First-principles data

With DD-RSH-CAM, we obtain for F_O in TaSmNaKO5 [P4/nmm] (8j site at (0.02, 0.02, 0.67)) (remark: further charges may be stable; 4f levels left out) a donor level (1+/0) above Ev of 6.11 eV, a donor level (1+/0) below Ec of 0.80 eV, an acceptor level (0/1-) above Ev of 6.49 eV and an acceptor level (0/1-) below Ec of 0.42 eV.